When CdO (Fm-3m) is measured, the mean surface energy is 0.5 J/m² (rough surface enthalpy from heat of dissolution of powder, heat of solution calorimetry). With AM05, we obtain for a (001) slab of monteponite (cadmium oxide) (7.1 Å thick film) (remark: doubtful: it includes the strain energy of another functional's geometry) a surface energy per unit area of 0.7 J/m².
With PET-OMat-S (machine-learned potential), we obtain for a (11-20) slab of hexagonal titanium aluminide (P-6m2) (8.6 Å thick film) a surface energy per unit area of 1.5 J/m².
Calculations on the (010) surface of W4Mo (Fmmm) (6.7 Å film) with DFT (r2SCAN) (remark: doubtful: it includes the strain energy of another functional's geometry) yield a surface energy per unit area of 3.5 J/m².
With DFT (PBEsol), we obtain for a (100) slab of orthorhombic In4GaSb5 (Imm2) (9.1 Å thick film) a surface energy per unit area of 0.4 J/m².
Calculations on a (11-20) slab of trigonal InAl2P3 (P3m1) (5.9 Å thick film) with PBE+D3 (remark: doubtful: it includes the strain energy of another functional's geometry) yield a surface energy per unit area of 1.0 J/m².
Calculations on a (001) slab of B1 lead sulfide (9.0 Å thick film) with DFT (PBE) yield a surface energy per unit area of 0.2 J/m².
With DFT (PBE), we obtain for a (010) slab of orthorhombic Ti3CoPd2Ge3 (Amm2) (5.7 Å thick film) a surface energy per unit area of 1.9 J/m².
Calculations on a (010) slab of orthorhombic CoNiGeSi (Pmn21) (16.0 Å thick film) with PW91 (remark: doubtful: it includes the strain energy of another functional's geometry) yield a surface energy per unit area of 2.0 J/m².
With DFT (PBE), we obtain for a (110) slab of tetragonal ZrMnAuIn (P4mm) (9.8 Å thick film) a surface energy per unit area of 0.9 J/m².
Calculations on a (110) slab of gupeiite (triiron silicide) (5.9 Å thick film) with WC (remark: doubtful: it includes the strain energy of another functional's geometry) yield a surface energy per unit area of 2.7 J/m².
With DFT-LDA, we obtain for the (001) surface of CuAu2 (C2/c) (9.1 Å film) (remark: doubtful: it includes the strain energy of another functional's geometry) a surface energy per unit area of 1.5 J/m².
Calculations on a (010) slab of orthorhombic TaVP2 (Imm2) (8.2 Å thick film) with PET-OMat-S (machine-learned potential) yield a surface energy per unit area of 2.5 J/m².
With PET-OMat-S (machine-learned potential), we obtain for a (110) slab of 3C-aluminum nitride (6.2 Å thick film) a surface energy per unit area of 2.3 J/m².
Calculations on a (11-20) slab of trigonal Al2NP (P3m1) (6.9 Å thick film) with DFT (PBE) yield a surface energy per unit area of 0.4 J/m².
Calculations on a (11-20) slab of rhombohedral CoFe (R-3m) (7.6 Å thick film) with DFT (PBE) yield a surface energy per unit area of 2.3 J/m².
With DFT-LDA, we obtain for a (10-11) slab of 1T-nickel ditelluride (11.1 Å thick film) (remark: doubtful: it includes the strain energy of another functional's geometry) a surface energy per unit area of 0.6 J/m².